DFT results

According to scalar-relativistic Hartree-Fock, an isolated system of one neutral germanium atom and one neutral osmium atom (collision: head-on, energy: CM frame, electronic state: lowest found) (remark: not checked against measurements; lacks spin-orbit coupling, which matters here) has a minimum interatomic separation R_min in a collision at 1 eV of 1.922 angstrom, a minimum interatomic separation R_min in a collision at 3 eV of 1.827 angstrom, a minimum interatomic separation R_min in a collision at 10 eV of 1.638 angstrom, a minimum interatomic separation R_min in a collision at 30 eV of 1.412 angstrom and a minimum interatomic separation R_min in a collision at 100 eV of 1.139 angstrom. At the scalar-relativistic r2SCAN level, an isolated system of one neutral zinc atom and one neutral palladium atom (collision: head-on, energy: CM frame, electronic state: lowest found) (remark: not checked against measurements) shows a minimum interatomic separation R_min in a collision at 1 eV of 1.825 angstrom, a minimum interatomic separation R_min in a collision at 3 eV of 1.723 angstrom, a minimum interatomic separation R_min in a collision at 10 eV of 1.547 angstrom, a minimum interatomic separation R_min in a collision at 30 eV of 1.339 angstrom, a minimum interatomic separation R_min in a collision at 100 eV of 1.083 angstrom and a minimum interatomic separation R_min in a collision at 300 eV of 0.843 angstrom. At the scalar-relativistic PBE0 level, an isolated system of one neutral copper atom and one neutral arsenic atom (collision: head-on, energy: CM frame, electronic state: lowest found) (remark: not checked against measurements) shows a minimum interatomic separation R_min in a collision at 1000 eV of 0.568 angstrom and a minimum interatomic separation R_min in a collision at 3000 eV of 0.396 angstrom. At the scalar-relativistic r2SCAN level, an isolated system of one neutral gallium atom and one neutral thallium atom (collision: head-on, energy: CM frame, electronic state: lowest found) (remark: not checked against measurements; lacks spin-orbit coupling, which matters here) shows a minimum interatomic separation R_min in a collision at 1 eV of 2.006 angstrom, a minimum interatomic separation R_min in a collision at 3 eV of 1.877 angstrom, a minimum interatomic separation R_min in a collision at 10 eV of 1.662 angstrom, a minimum interatomic separation R_min in a collision at 30 eV of 1.427 angstrom and a minimum interatomic separation R_min in a collision at 100 eV of 1.161 angstrom. According to scalar-relativistic PBE0, an isolated system of one neutral palladium atom and one neutral osmium atom (collision: head-on, energy: CM frame, electronic state: lowest found) (remark: not checked against measurements) has a minimum interatomic separation R_min in a collision at 300 eV of 0.961 angstrom, a minimum interatomic separation R_min in a collision at 1000 eV of 0.732 angstrom and a minimum interatomic separation R_min in a collision at 3000 eV of 0.539 angstrom. At the scalar-relativistic PBE0 level, an isolated system of one neutral sodium atom and one neutral cadmium atom (collision: head-on, energy: CM frame, electronic state: lowest found) (remark: not checked against measurements) shows a minimum interatomic separation R_min in a collision at 1000 eV of 0.505 angstrom and a minimum interatomic separation R_min in a collision at 3000 eV of 0.3353 angstrom. At the scalar-relativistic Hartree-Fock level, an isolated pair of neutral Li and Re atoms (lowest electronic state found, head-on collision, by centre-of-mass energy) (remark: not checked against measurements) shows a minimum interatomic separation R_min in a collision at 300 eV of 0.537 angstrom, a minimum interatomic separation R_min in a collision at 1000 eV of 0.3507 angstrom and a minimum interatomic separation R_min in a collision at 3000 eV of 0.2198 angstrom. According to scalar-relativistic MP2, an isolated pair of neutral Ar and Sb atoms (lowest electronic state found, head-on collision, by centre-of-mass energy) (remark: not checked against measurements) has a minimum interatomic separation R_min in a collision at 1000 eV of 0.596 angstrom and a minimum interatomic separation R_min in a collision at 3000 eV of 0.4015 angstrom.